Simulation summary

Crystal  Symmetry  Case  Functional  Remark  Result
tetragonal titanium trialuminide  I4/mmm, no. 139  free-standing (112) nanofilm (thickness 1.14 nm), D022 structure, 5 atomic layers  RPBE on rescaled r2SCAN geometries  functionals differ widely on its moments  Fermi-level DOS per atom 0.555 states/(eV atom)
Si0.5Ge0.5(100)-(2×1) slab with every dimer atom bonded to a single F  -  etch step F2(g) → 2 F (together on a further Si), with the surface's Ge-Si and Si-F parted (the first reaction of F2 near the Ge-Si back bond of (*Si)GeF3; once the site has reacted with 2 F2), four-coordinate silicon site, initial bond distances 2.35, 2.37 and 2.37 Å to silicon and 2.38 Å to germanium, 1.22 nm² cell  r2SCAN+rVV10  one random arrangement of the alloy  ΔZPE of adsorption before reaction 0.02 eV; ZPE correction to the reaction energy (separated reactants → product) 0.08 eV
rutile titania  P42/mnm, no. 136  V_O, charge +1, spin 1/2, about Cs symmetry, nucleus: Ti with 6 O at 1.99 to 2.05 Å, with the most spin  PBEsol on HSE06 geometries  hardly checked against measurements for such a metal; the defect's images may have set the spin's place; its structure isn't quite that of the measured centre; the orbital term is left out, and may be large  axial component of the ⁴⁷Ti hyperfine tensor, (A∥ − a_iso)/2 6.81 MHz
O_i in the W(110)/a-Al2O3/W(110) stack with 6.2 excess O per nm²  -  distance to the outermost electrode plane 1.3 Å, interface 2, sheet density 8.8×10¹³ cm⁻²  DFT-HSE06  one site in one model; unstable Bader basins  number of electrons the electrode gains from the defect, from Bader analysis -1.13; oxygen Bader charge -1.37 e
SiO2/GaN(1-100) interface with a nearby nitrogen vacancy  -  GaN side of interface 2, depth 4.4 Å, 4 Ga first neighbours  HISS  one site in one model; the same calculation in HSE06 missed its lab check  U_eff (q = +2) 0.00 eV; U_eff (q = +1) 2.73 eV; U_eff (q = 0) 0.18 eV
amorphous HfO2 surface bearing 6.7 OH groups per nm²  -  reaction [C2H3O2]* + Hf(MeCp)2Me2 → Me* + [C2H3O2]Hf(MeCp)2Me* (Hf(MeCp)2Me2 = dimethylbis(methylcyclopentadienyl)hafnium) at a full inhibitor layer of acetic acid (bound by AcOH + OH* → C2H3O2* + H2O; 6.7 per nm²), less one molecule per cell,, 1.19 nm² supercell  r2SCAN+rVV10  one patch of a glass that a learned potential made  Bader atomic charge of the O atom taking part in the reaction, at the transition state -1.30 e; Bader atomic charge of the C atom taking part in the reaction, at the transition state -0.56 e
CH3CH(CH3)CH(CH3)CH3 on the (0001) surface of ruthenium  -  -  RPBE//rev-vdW-DF2  the same calculation in rev-vdW-DF2 missed its lab check  energy of adsorption (negative = exothermic) 0.47 eV; formation energy ΔEf with respect to gaseous CH4 and H2 4.54 eV
4H-silicon carbide  P63mc, no. 186  V_C–V_Si center, 4H polytype, charge +1, spin 3/2, on the hexagonal site of C and the hexagonal site of Si, about C3v symmetry, nucleus: Si with 4 C at 1.84 to 1.90 Å, 1.84 Å from the atom with the most spin, mean of 6 alike  PBEsol on HSE06 geometries  a state with opposed spins is lower; not HSE06's ground state; not a gapped ground state in this method; the isotropic part lacks core polarization  isotropic ²⁹Si hyperfine parameter A_iso 8.17 MHz; axial component b of the ²⁹Si hyperfine tensor (A∥ = a + 2b) 0.05 MHz
amorphous Ga-Zn oxide (Ga:Zn = 1:5)  -  Ga atom (neighbours O at 1.84, 1.90, 1.93, 1.93 and 2.18 Å; nearest metal Ga at 2.86 Å; 3.8 Å from the defect) at an O vacancy (charge +1; the missing O was bonded to 1 Ga and 3 Zn; nearest metals Ga at 1.7 Å, Zn at 1.9 Å, Zn at 2.5 Å, Zn at 2.7 Å and Ga at 3.2 Å)  DFT-r2SCAN  not checked against measurements; a learned potential made the glass; this method's Ga and In couplings were 30 to 70% too small in two measured radicals; the isotropic part lacks core polarization; this form is never the stable one in HSE06  Fermi contact term of the ⁶⁹Ga nucleus 25.8 MHz; ⁶⁹Ga principal HFCC (smallest in magnitude) 23.3 MHz; ⁶⁹Ga hyperfine coupling Ayy (intermediate-magnitude principal value) 23.4 MHz; ⁶⁹Ga hyperfine coupling Azz (largest-magnitude principal value) 30.7 MHz
uncovered (111) face of copper  -  band of the in-plane vibration of H bonded to three Cu (2 modes per cell) at the reacting site after the step EtSH → SEt* + H* (EtSH dissociates at a bond to H), cell area 0.9 nm²  DFT-PBEsol  such values missed their lab check in r2SCAN+rVV10; the product may have lower forms  intensity-weighted centroid of the harmonic frequencies 844 1/cm
cubic indium(III) arsenide  F-43m, no. 216  F_As, neutral, off-site F, vacancy–interstitial-like, defect concentration 1×10²⁰ cm⁻³, 300 K, RTA  r2SCAN + T-matrix and Boltzmann transport  this method missed its lab check; the host's gap nearly or wholly closes in this functional; rough, as a distortion around the defect is nearly unstable  cut-off frequency below which phonon modes account for 50% of the lattice heat conduction 0.73 THz; mean free path below which phonons carry 50% of the heat 300 nm
polar o-phase (Pca21) HfO2 containing uncompensated O vacancies at a site concentration of 1.56%  -  single-domain (001)-oriented film, -2% biaxial strain, Hf32O63 supercell, axis 1 along the long axis, axis 3 along the polarization referenced to fluorite  DFT-r2SCAN  not checked against measurements  d33,f (clamped film, out-of-plane) -1.84 pm/V
cubic Y2O3  Ia-3  vacancy of Y, charge +2, spin 3/2, on the Y site with 6 O at a mean 2.28 Å, about C2 symmetry, nucleus: O with 1 O at 1.32 Å and 2 Y at 2.57 to 2.62 Å, 3.67 Å from the atom with the most spin, mean of 2 alike  r2SCAN on HSE06 geometries  the state is in doubt; the ground state is unsure  integrated spin magnetization in the atom's Voronoi volume 0.468 electrons
rutile TiO2 codoped with 2 In_Ti and 2 Ta_Ti per 8 f.u.  -  lowest arrangement found, stress-free, space group Ima2, the ideal rutile cell's axes a ≤ b  r2SCAN+rVV10  not checked against measurements  lattice constant a 4.703 angstrom; b 4.703 angstrom; unit-cell edge length c 3.071 angstrom; cell volume divided by the number of formula units 33.95 Å³; largest deviation of α, β or γ from 90° 1.5 degrees
orthorhombic HfBi2 intermetallic  Pnnm, no. 58  relaxed using the r2SCAN functional, c the shortest axis and b the longest  r2SCAN + spin-orbit coupling  without dispersion, so weakly bound layers or chains may lie too far apart  average Fermi velocity 3.15 ×10⁵ m/s
SiH3CH3 adsorbate on the Si termination of TiSi(210) (axis convention b < c < a)  -  -  detailed balance with unit sticking on optB88-vdW//rev-vdW-DF2  the same calculation in rev-vdW-DF2 missed its lab check on binding energies  log10 k_des(200 °C) in s⁻¹ 5.6; log10 k_des(300 °C) in s⁻¹ 7.5; log10 k_des(400 °C) in s⁻¹ 8.8